DFT-r2SCAN gives Be2GeO4 [#122] (elements: metals) a lowest antisite pair formation energy of 2.20 eV.
DFT-PBEsol predicts that ScPt2Si [Cmcm] has a calculated band gap Eg of 0.00 eV.
r²SCAN+U gives GeW2O6 [#60] a theoretical density of 9.23 g cm⁻³ and an energy above the lowest-energy combination of other phases of 43 meV/atom.
DFT-r2SCAN gives Ca4DyO5 [#87] a V/N of 13.7 Å3/atom.
r²SCAN+rVV10 predicts that NaAg2TaSeS3 [#31] has a theoretical density of 4.98 g cm⁻³, an energy above the lowest-energy combination of other phases of 64 meV/atom and a cohesive energy of 4.20 eV/atom.
isotropic Eliashberg theory in r²SCAN predicts that Ti5CN4 [#87] (spin-orbit: if heavy) has an isotropic Eliashberg Tc (r2SCAN, SOC-corrected where applicable) of 6.3 K.
Boltzmann equation in r²SCAN, with H's mass set to 5.3 predicts that rutile-type MgH2 (temperature: 300, mass of: H, mass: 5.3) has an average lattice thermal conductivity at 300 K (BTE, r2SCAN) with the atomic mass of one element changed of 17.42 W/m-K, a largest principal value of the r2SCAN BTE lattice thermal conductivity tensor at 300 K with the mass of one element artificially altered of 23.90 W/m-K, a lattice thermal conductivity along the least conductive direction at 300 K (BTE, r2SCAN, one element's atomic mass modified) of 14.18 W/m-K, a κL,max/κL,min at 300 K (r²SCAN, BTE, mass of one element modified) of 1.68, a direction-averaged κL at 300 K without isotope scattering (r2SCAN phonon BTE, modified atomic mass for one element) of 18.05 W/m-K and a mean phonon Γ/ω at 300 K (r2SCAN BTE, atomic mass of one species altered) of 1.61 %.
DFT-HSE06 gives HgZnTe2 [#122] a calculated band gap Eg of 0.97 eV.